First-principles data

Calculations on gaseous RhO(Me-amd)(CO)2 (Me-amd: N,N'-dimethylacetamidinate) with r²SCAN-D4//ωB97X-D3(BJ) (remark: a species has a lower, rearranged form) yield an energy of the triplet relative to the singlet of 13.9 kJ/mol.